rev-vdW-DF2//PBE0-D3(BJ) predicts that the gas-phase reaction Ta(N(CH3)2)5 → Ta(CH3NCH2)(N(CH3)2)3 + HN(CH3)2 (remark: the same calculation in ωB97M-V missed its lab check on main-group barriers) has an activation enthalpy of an individual reaction step at 298 K of 122.5 kJ mol⁻¹.

PBE0-D3(BJ)//ωB97X-D3(BJ) predicts that the gas-phase oxidative addition CoCp(CO) + CH3CH2I → Co(C2H5)CpI(CO) (remark: the same calculation in ωB97M-V missed its lab check on activation energies; backside and radical paths weren't searched) has an activation enthalpy ΔH‡ at 298 K for the triplet pathway from isolated reactants of 49.9 kJ mol⁻¹.

r²SCAN-D4//ωB97X-D3(BJ) (ωB97X-V for some structures) predicts that the gas-phase reaction MoOCl4 + SiF(OH)(OSiH3)2 → Mo(OSiF(OSiH3)2)(OH)Cl4 (second reactant: a molecular model of a silanol beside a fluoride; surface modeled: silica) (remark: not checked against measurements) has an activation enthalpy at 298 K relative to the separated reactants on the singlet surface of 67.9 kJ mol⁻¹.

ωB97M-V//ωB97X-D3(BJ) predicts that the gas-phase ligand-exchange reaction Ni(CH2CHCH2)2 + Zn(C2H5)2 → Ni(CH2CHCH2)(C2H5) + Zn(CH2CHCH2)(C2H5) (remark: not checked against measurements; the saddle lies below the separated products) has an activation enthalpy at 298 K relative to the separated reactants on the singlet surface of 12.1 kJ mol⁻¹.

PBE0-D3(BJ)//ωB97X-D3(BJ) (ωB97X-V for some structures) predicts that the homogeneous gas-phase silylation step WOCl4 + SiH2Cl2 → WO(SiHCl2)Cl3 + HCl (remark: not checked against measurements) has an activation enthalpy at 298 K relative to the separated reactants on the singlet surface of 123.7 kJ mol⁻¹.

ωB97M-V//ωB97X-D3(BJ) predicts that the gas-phase reaction MoCl5 + cyclo[OSiH2OSiH2OSiH2] → Mo(OSiH2OSiH2OSiH2Cl)Cl4 (second reactant: a molecular model of a siloxane ring of three Si; surface modeled: silica) (remark: not checked against measurements) has an enthalpic barrier at 298 K from infinitely separated reactants along the doublet reaction path of 44.5 kJ mol⁻¹.

PBE0-D3(BJ)//ωB97X-D3(BJ) predicts that the gas-phase reaction MoCl5 + cyclo[NHSiH2NHSiH2] → Mo(cyclo[NSiH2NHSiH2])Cl4 + HCl (second reactant: a molecular model of a silazane ring of two Si; surface modeled: silicon nitride) (remark: not checked against measurements; a structure keeps a stray imaginary mode) has an enthalpic barrier at 298 K from infinitely separated reactants along the doublet reaction path of -19.5 kJ mol⁻¹.

RPBE//PBE0-D3(BJ) predicts that the gas-phase reaction Al(CH3CH(CH2)CH3)I2 → AlHI2 + CH3C(CH2)CH3 (remark: the same calculation in ωB97M-V missed its lab check on main-group barriers) has an activation enthalpy of an individual reaction step at 298 K of 102.4 kJ mol⁻¹.